* Be₄Si₃CN₈ (No. 5), under uniaxial strain of -2.4% in the [001] direction: r2SCAN longest distance from Be to its first shell of neighbours 1.891 Å, mean transverse strain 0.492 %
* LaCuP2 (I-4m2): PBEsol density 5.886 g/cm³, mean distance to the nearest neighbour 2.457 Å, lattice constant a 4.045 Å, lattice constant c 9.116 Å, mean distance from the La site to its 12 nearest neighbours 3.062 Å
* Cs₂NaAsBrCl₅ (No. 107): r2SCAN formation energy -1.67 eV/atom
* Cd₂ZnSe₂Te (No. 156): SCAN0 calculated smallest direct gap 2.232 eV
* Co₂NiCdN (No. 123): PET-OMat-S (machine-learned potential) formation energy -0.02 eV/atom
* Rb2ICl (Amm2): HSE06 mean distance from Cl to its 6 nearest neighbours 3.444 Å
* Mn₂RuC₆N₆ (No. 162): HSE06 (remark: not the ground state) lowest optical phonon at the zone centre (negative if imaginary) 116.0 cm⁻¹
* Al₂BiSbTe₄ (No. 10), P = 2 GPa: r2SCAN density of states within about 0.2 eV of the Fermi level 0.444 states/eV per atom
* Ga₄TeSeS₂ (No. 8), +2% (100) biaxial strain, out-of-plane dimension fixed: rVV10 energy relative to the unstrained cell 6.349 meV/atom, mean in-plane stress, positive in tension 1.858 GPa
* NaTlSe2 (R-3m): PET-OMat-S (machine-learned potential) lowest optical phonon at the zone centre (negative if imaginary) 46.68 cm⁻¹
* Sn2TiSe6 (C2/m): HSE06+D3(BJ) formation energy -0.66 eV/atom
* BeCd₂ZnTe₄ (No. 160): PBEsol (remark: doubtful) static dielectric constant 11.3
* Pb₆S₂TeSe₃ (No. 38): TPSS (remark: doubtful: it includes the strain energy of another functional's geometry) energy of mixing from Pb3SSe2 and Pb3STe2 in the I4/mmm structure 14.97 meV/atom
* TiVMo2O6 (R3), +2.4% biaxial strain in the (0001) plane: GAM magnetic moment 0.52 μB/atom
* Ba₃Ti₂Se₆ (No. 139): MACE-MPA-0 (machine-learned potential) (remark: without LO-TO splitting) highest zone-center phonon 244 cm-1
* CaRhGa₃ (No. 107): PET-OMAD-S (machine-learned potential) (remark: without LO-TO splitting) highest zone-center phonon 252 cm-1